| crystal | theory | shortest bond from adsorbate C to surface Rh [Å] | O-C bond length within the adsorbate [Å] | longest C-C bond length within the adsorbate [Å] |
|---|---|---|---|---|
| cyclo-C(CO)CHCHCHCH_ads at the Rh(100) surface | rev-vdW-DF2 | 1.95 | 1.20 | 1.47 |